{"formula": "Ag4Ca2Ge3Sc", "sg": "P-4m2", "xc": "r2SCAN meta-GGA", "unit-cell edge length a [Å]": 4.179, "unit cell dimension c [Å]": 12.10, "ρ [g/cm³]": 6.088, "mean nearest-neighbor separation [Å]": 2.735, "mean Ca–neighbor distance (12 nearest neighbors) [Å]": 3.288}
{"formula": "PtSSe", "sg": "C2/m", "case": "arsenic substitutional on selenium (AsSe) (site 1 of 2), 1 out of 8", "xc": "r2SCAN+D3(BJ)", "unit-cell edge length a [Å]": 20.93, "unit cell dimension b [Å]": 3.653, "unit cell dimension c [Å]": 6.322, "average distance from the dopant site to its 3 nearest neighbors [Å]": 2.481, "volumetric strain based on volume per atom [%]": -4.042}
{"formula": "LaVO3", "sg": "Pnma", "case": "H substituting for O (5-fold site), 1 in 24", "xc": "DFT (PBEsol)", "remark": "not the ground state", "unit-cell edge length a [Å]": 5.487, "unit cell dimension b [Å]": 7.790, "unit cell dimension c [Å]": 5.489, "average distance from the dopant site to its 2 nearest neighbors [Å]": 1.927, "volumetric strain based on volume per atom [%]": 0.067}
{"formula": "Cd3MgTe4", "sg": "I-42m", "case": "zinc substitutional on cadmium (ZnCd) (site 1 of 2), 1 out of 12", "xc": "r2SCAN meta-GGA", "unit-cell edge length a [Å]": 6.533, "unit cell dimension c [Å]": 12.92, "average distance from the dopant site to its 4 nearest neighbors [Å]": 2.680, "volumetric strain based on volume per atom [%]": -1.265}
{"formula": "hexagonal GaInO3", "case": "boron substitutional on gallium (BGa), 1 out of 6", "xc": "DFT (PBEsol)", "unit-cell edge length a [Å]": 3.270, "unit cell dimension c [Å]": 12.20, "average distance from the dopant site to its 5 nearest neighbors [Å]": 1.755, "volumetric strain based on volume per atom [%]": -2.435}
{"formula": "PbFe2HfO6", "sg": "Pmn21", "xc": "HSE06 hybrid DFT", "remark": "not the ground state", "unit-cell edge length a [Å]": 7.693, "unit cell dimension b [Å]": 5.609, "unit cell dimension c [Å]": 5.362, "ρ [g/cm³]": 8.518, "mean nearest-neighbor separation [Å]": 2.051, "min. internuclear distance [Å]": 1.999}
{"formula": "Au3Pd12Sb", "sg": "P4/mmm", "case": "indium substitutional on gold (InAu) (site 1 of 2), 1 out of 6", "xc": "r2SCAN meta-GGA", "unit-cell edge length a [Å]": 4.010, "unit cell dimension c [Å]": 15.66, "average distance from the dopant site to its 12 nearest neighbors [Å]": 2.807, "volumetric strain based on volume per atom [%]": 0.288}
{"formula": "C3N6Y2", "sg": "C2/m", "xc": "r2SCAN meta-GGA", "unit-cell edge length a [Å]": 14.30, "unit cell dimension b [Å]": 3.779, "unit cell dimension c [Å]": 5.220}
{"formula": "PRuS", "sg": "P21/c", "observed": "density = 6.04 g/cm³ (arsenopyrite type, 298 K, X-ray density)", "xc": "DFT (PBEsol)", "unit-cell edge length a [Å]": 5.704, "unit cell dimension b [Å]": 5.732, "unit cell dimension c [Å]": 5.775, "ρ [g/cm³]": 6.178, "mean nearest-neighbor separation [Å]": 2.259, "β (conventional cell) [°]": 110.9}
{"formula": "As2LaZn2", "case": "(10-11) slab, with a thickness of about 10 Å, orientation given in the ordered crystal's own axes", "xc": "DFT (PBEsol)", "unit-cell edge length a [Å]": 4.260, "unit cell dimension b [Å]": 15.45, "mean nearest-neighbor separation [Å]": 2.563, "thickness between the outermost atoms [Å]": 7.111}
{"formula": "AuCuSn", "sg": "I4/mmm", "case": "gallium substitutional on gold (GaAu), 1 out of 10", "xc": "r2SCAN meta-GGA", "unit-cell edge length a [Å]": 4.142, "unit cell dimension c [Å]": 12.67, "average distance from the dopant site to its 9 nearest neighbors [Å]": 2.771, "volumetric strain based on volume per atom [%]": 0.139}
{"formula": "Mg3V2O8", "sg": "Cmce", "case": "Ge substituting for Mg (site 1 of 2), 1 in 6", "xc": "DFT (PBEsol)", "unit-cell edge length a [Å]": 6.120, "unit cell dimension b [Å]": 11.43, "unit cell dimension c [Å]": 8.395, "average distance from the dopant site to its 6 nearest neighbors [Å]": 2.176, "volumetric strain based on volume per atom [%]": 2.466}